Crystal; Case; Functional; O 2p share of the orbital emptied by vertical ionization [%]; H 1s share of the orbital emptied by vertical ionization [%]; C 2p share of the orbital emptied by vertical ionization [%]; Root-mean-square radius of the orbital emptied by vertical ionization [Å]
gaseous La(OEt)3; name: triethoxolanthanum; ωB97M-V//ωB97X-D3(BJ); 73; 16; 6; 1.6